{"formula": "rutile germania", "sg": "P4_2/mnm", "case": "Al–Sb defect pair (Al_Ge–Sb_Ge)", "xc": "HSE", "binding energy (positive if they attract) (Fermi level at the valence band's top) [eV]": 0.23, "binding energy (positive if they attract) (Fermi level at mid-gap) [eV]": 0.47, "binding energy (positive if they attract) (Fermi level at the conduction band's bottom) [eV]": 0.47, "binding energy (positive if they attract) (between neutral defects) [eV]": 3.97}
{"formula": "quartz (silicon dioxide)", "sg": "P3_221", "case": "C–C defect pair (C_Si–C_Si)", "xc": "HSE", "remark": "the host may rearrange around C_Si–C_Si(-2); some electrons of C_Si–C_Si(-2) may be the host's own; some electrons of C_Si(-2) may be the host's own; the host may rearrange around C_Si(-2)", "binding energy (positive if they attract) (Fermi level at the conduction band's bottom) [eV]": 1.30}
{"formula": "monoclinic gallium(III) oxide", "case": "Cl–S defect pair (Cl_O–S_O)", "xc": "r²SCAN", "binding energy (positive if they attract) (Cl_O(+1) + S_O(+2) → Cl_O–S_O(+3)) [eV]": -0.43, "binding energy (positive if they attract) (Cl_O(+1) + S_O(0) → Cl_O–S_O(+1)) [eV]": 0.01}
{"formula": "baddeleyite (zirconium dioxide)", "case": "C–Ti defect pair (C_O–Ti_Zr)", "xc": "HSE", "binding energy (positive if they attract) (C_O(+2) + Ti_Zr(0) → C_O–Ti_Zr(+2)) [eV]": 1.63, "binding energy (positive if they attract) (C_O(-2) + Ti_Zr(0) → C_O–Ti_Zr(-2)) [eV]": 0.54}
{"formula": "diamond cubic silicon", "case": "N–Te defect pair (N_Si–Te_Si)", "xc": "r²SCAN", "binding energy (positive if they attract) (N_Si(0) + Te_Si(+1) → N_Si–Te_Si(+1)) [eV]": 2.34}
{"formula": "alpha-gallium(III) nitride", "case": "Be–Cd defect pair (Be_Ga–Cd_Ga)", "xc": "r²SCAN", "binding energy (positive if they attract) (Be_Ga(-1) + Cd_Ga(0) → Be_Ga–Cd_Ga(-1)) [eV]": 0.20, "binding energy (positive if they attract) (Be_Ga(-1) + Cd_Ga(-1) → Be_Ga–Cd_Ga(-2)) [eV]": -0.37}
{"formula": "monoclinic hafnia", "case": "H–N defect pair (H_i–N_i)", "xc": "PBE0", "remark": "H_i–N_i(-2) can rearrange into a lower defect; the host may rearrange around H_i–N_i(-2); H_i–N_i can rearrange into a lower defect; N_i(-3) can rearrange into a lower defect; the host may rearrange around N_i(-3); N_i can rearrange into a lower defect", "binding energy (positive if they attract) (H_i(+1) + N_i(-3) → H_i–N_i(-2)) [eV]": 1.89}
{"formula": "ZrSiO4", "sg": "I41/amd", "case": "F on O's site next to P on Si's site", "xc": "HSE", "binding energy (positive if they attract) (Fermi level at the valence band's top) [eV]": -1.16, "binding energy (positive if they attract) (Fermi level at mid-gap) [eV]": -1.16, "binding energy (positive if they attract) (between neutral defects) [eV]": 2.86}
{"formula": "zinc-blende GaAs", "sg": "F-43m", "case": "As on Ga's site next to Cu on Ga's site", "xc": "HSE", "binding energy (positive if they attract) (Fermi level at the valence band's top) [eV]": 0.60, "binding energy (positive if they attract) (Fermi level at mid-gap) [eV]": 1.03, "binding energy (positive if they attract) (Fermi level at the conduction band's bottom) [eV]": 0.17, "binding energy (positive if they attract) (between neutral defects) [eV]": 1.89}
{"formula": "cubic indium(III) oxide", "case": "Si–Ti defect pair (Si_In–Ti_In)", "xc": "r²SCAN", "binding energy (positive if they attract) (Si_In(+1) + Ti_In(+1) → Si_In–Ti_In(+2)) [eV]": 0.05}
{"formula": "zinc blende aluminum arsenide", "case": "O–vacancy defect pair (O_As–V_As)", "xc": "HSE", "remark": "the host may rearrange around O_As–v_As(+2); O_As–v_As can rearrange into a lower defect", "binding energy (positive if they attract) (O_As(+1) + v_As(+1) → O_As–v_As(+2)) [eV]": 0.31}
{"formula": "C", "sg": "Fd-3m", "case": "P on C's site next to interstitial H", "xc": "r²SCAN", "remark": "P_C–H_i(+2) is lower with its parts further apart", "binding energy (positive if they attract) (P_C(+1) + H_i(+1) → P_C–H_i(+2)) [eV]": -1.18}
{"formula": "3C-silicon carbide", "sg": "F-43m", "case": "O–vacancy defect pair (O_C–V_Si)", "xc": "HSE", "remark": "v_Si(+1) can rearrange into a lower defect; v_Si can rearrange into a lower defect", "binding energy (positive if they attract) (Fermi level at the valence band's top) [eV]": 2.08}
{"formula": "wurtzite aluminum nitride", "sg": "P6_3mc", "case": "N–N defect pair (N_i–N_i)", "xc": "HSE", "binding energy (positive if they attract) (N_i(+1) + N_i(+1) → N_i–N_i(+2)) [eV]": 1.92, "binding energy (positive if they attract) (N_i(0) + N_i(+1) → N_i–N_i(+1)) [eV]": 2.08, "binding energy (positive if they attract) (N_i(0) + N_i(0) → N_i–N_i(0)) [eV]": 1.62, "binding energy (positive if they attract) (N_i(-1) + N_i(0) → N_i–N_i(-1)) [eV]": 0.91, "binding energy (positive if they attract) (N_i(-1) + N_i(-1) → N_i–N_i(-2)) [eV]": 0.17}
{"formula": "α-Al2O3", "sg": "R-3c", "case": "Cl on O's site next to Cl on O's site", "xc": "HSE", "binding energy (positive if they attract) (Cl_O(+1) + Cl_O(+1) → Cl_O–Cl_O(+2)) [eV]": 0.10}
{"formula": "monoclinic IGZO (InGaZnO4)", "sg": "P2/m", "case": "Sn–Zn defect pair (Sn_In–Zn_Ga), long-range-ordered alloy", "xc": "PBE0", "binding energy (positive if they attract) (Sn_In(+1) + Zn_Ga(0) → Sn_In–Zn_Ga(+1)) [eV]": 0.07, "binding energy (positive if they attract) (Sn_In(+1) + Zn_Ga(-1) → Sn_In–Zn_Ga(0)) [eV]": 0.33}
{"formula": "tetragonal hafnium orthosilicate (HfSiO4)", "sg": "I4_1/amd", "case": "Si–Si defect pair (Si_Hf–Si_Hf)", "xc": "HSE", "remark": "some electrons of Si_Hf–Si_Hf(-4) may be the host's own; Si_Hf–Si_Hf(-4) may not be converged", "binding energy (positive if they attract) (Fermi level at the conduction band's bottom) [eV]": 0.57}
{"formula": "tungstenite (tungsten disulphide)", "sg": "P6_3/mmc", "case": "Nb–O defect pair (Nb_W–O_S)", "xc": "HSE", "binding energy (positive if they attract) (Fermi level at the valence band's top) [eV]": 0.19, "binding energy (positive if they attract) (Fermi level at mid-gap) [eV]": 0.19, "binding energy (positive if they attract) (Fermi level at the conduction band's bottom) [eV]": 0.19, "binding energy (positive if they attract) (between neutral defects) [eV]": 0.19}
{"formula": "sinoite (disilicon dinitride oxide)", "case": "B–F defect pair (B_Si–F_O)", "xc": "HSE", "binding energy (positive if they attract) (Fermi level at the valence band's top) [eV]": 1.44, "binding energy (positive if they attract) (Fermi level at mid-gap) [eV]": 2.80}
{"formula": "cubic zinc(II) selenide", "case": "Al–Li defect pair (Al_Zn–Li_Zn)", "xc": "HSE", "binding energy (positive if they attract) (Fermi level at the valence band's top) [eV]": 0.42, "binding energy (positive if they attract) (Fermi level at mid-gap) [eV]": 0.42, "binding energy (positive if they attract) (Fermi level at the conduction band's bottom) [eV]": 0.42, "binding energy (positive if they attract) (between neutral defects) [eV]": 2.84}
{"formula": "zinc blende cadmium telluride", "sg": "F-43m", "case": "As–As defect pair (As_Te–As_Te)", "xc": "HSE", "remark": "the host may rearrange around As_Te(+1)", "binding energy (positive if they attract) (As_Te(+1) + As_Te(+1) → As_Te–As_Te(+2)) [eV]": 0.77}
{"formula": "rutile stannic oxide", "sg": "P4_2/mnm", "case": "N–H defect pair (N_O–H_i)", "xc": "r²SCAN", "binding energy (positive if they attract) (N_O(+1) + H_i(+1) → N_O–H_i(+2)) [eV]": -0.08, "binding energy (positive if they attract) (N_O(0) + H_i(+1) → N_O–H_i(+1)) [eV]": 0.08, "binding energy (positive if they attract) (N_O(-1) + H_i(+1) → N_O–H_i(0)) [eV]": 1.97}
{"formula": "monoclinic ordered Hf0.5Zr0.5O2", "sg": "Pc", "case": "Ta–vacancy defect pair (Ta_Hf–V_Zr), long-range-ordered alloy", "xc": "HSE", "remark": "Ta_Hf–v_Zr(+1) can rearrange into a lower defect; the host may rearrange around Ta_Hf–v_Zr(+1); Ta_Hf–v_Zr can rearrange into a lower defect; v_Zr(0) can rearrange into a lower defect; the host may rearrange around v_Zr(0); v_Zr can rearrange into a lower defect", "binding energy (positive if they attract) (Ta_Hf(+1) + v_Zr(0) → Ta_Hf–v_Zr(+1)) [eV]": 0.30}
{"formula": "zinc blende indium(III) phosphide", "case": "Si–vacancy defect pair (Si_In–V_In)", "xc": "r²SCAN", "remark": "Si_In–v_In can rearrange into a lower defect; v_In can rearrange into a lower defect", "binding energy (positive if they attract) (Si_In(+1) + v_In(-1) → Si_In–v_In(0)) [eV]": 0.53, "binding energy (positive if they attract) (Si_In(+1) + v_In(-2) → Si_In–v_In(-1)) [eV]": 0.71, "binding energy (positive if they attract) (Si_In(+1) + v_In(-3) → Si_In–v_In(-2)) [eV]": 0.91}